DFT results

Crystal  Space group  Theory  Remark  Energy of formation [eV per atom]
Be2ZnHgSe4  I-4  WC  -  -0.61
niobium titanium carbide (NbTiC)  Pmmn, no. 59  PET-MAD-S 1.6 (machine-learned potential)  -  -0.66
SbAlF6  R-3  DFT-r2SCAN  -  -3.07
Sc3Ni2Ga intermetallic  P4/mmm, no. 123  PET-OMat-S (machine-learned potential)  -  -0.54
Al4N3P  P-43m, no. 215  PET-OMAD-S (machine-learned potential)  -  -0.98
Mg3Cd2ZnO6  Amm2  DFT (LDA)  doubtful: it includes the strain energy of another functional's geometry  -2.16
YGaO2Te  P4mm, no. 99  SevenNet-0 (machine-learned potential)  -  -2.04
ordered In0.5Ga0.5S  C2/c, no. 15  DFT-PBEsol  -  -0.56
CuLa2N2  I4/mmm  DFT-r2SCAN  -  -1.17
AgInSTe  Cc, no. 9  DFT-HSE06  -  -0.47
Nb5W  Cmmm  PET-OMat-S (machine-learned potential)  -  0.00
LaTaNbIr2 intermetallic  I-4m2, no. 119  DFT-PBEsol  -  -0.51
lanthanum copper nitride (LaCuN)  P4/nmm, no. 129  DFT-HSE06  -  -0.75
ordered Ga0.75Al0.25As0.5Sb0.5  Pmm2, no. 25  DFT-HSE06  -  -0.34
lanthanum silver zinc antimonide (LaAgZnSb2)  P3m1, no. 156  DFT-PBEsol  -  -0.50
BaSrMgTeO6  Cm  DFT-r2SCAN  doubtful  -2.52